crystal  case  theory  remark  result
isolated neutral F–F atom pair  lowest electronic state found, relative to the separated-atom limit  scalar-relativistic r2SCAN  not checked against measurements  pair potential V(r) at r = 1.3 Å -1.470 eV
isolated neutral Al–Zr diatomic system  lowest electronic state found, relative to the separated-atom limit  scalar-relativistic LDA  not checked against measurements  pair potential V(r) at r = 0.5 Å 1045.4 eV; pair potential V(r) at r = 0.6 Å 582.0 eV; pair potential V(r) at r = 0.7 Å 349.6 eV; pair potential V(r) at r = 0.8 Å 226.0 eV; pair potential V(r) at r = 0.9 Å 152.7 eV; pair potential V(r) at r = 1 Å 103.2 eV
an isolated pair of neutral Au and Bi atoms  lowest electronic state found, relative to the separate atoms  scalar-relativistic LDA  not checked against measurements  pair potential V(r) at r = 0.45 Å 8416.0 eV; pair potential V(r) at r = 0.5 Å 5880.4 eV; pair potential V(r) at r = 0.6 Å 3125.7 eV; pair potential V(r) at r = 0.7 Å 1782.9 eV; pair potential V(r) at r = 0.8 Å 1055.4 eV; pair potential V(r) at r = 0.9 Å 645.6 eV
an isolated pair of neutral Mo and Sn atoms  lowest electronic state found, relative to the separate atoms  scalar-relativistic Hartree-Fock  not checked against measurements  pair potential V(r) at r = 0.8 Å 603.8 eV; pair potential V(r) at r = 0.9 Å 374.2 eV; pair potential V(r) at r = 1 Å 243.0 eV; pair potential V(r) at r = 1.1 Å 163.1 eV; pair potential V(r) at r = 1.2 Å 111.4 eV; pair potential V(r) at r = 1.3 Å 76.83 eV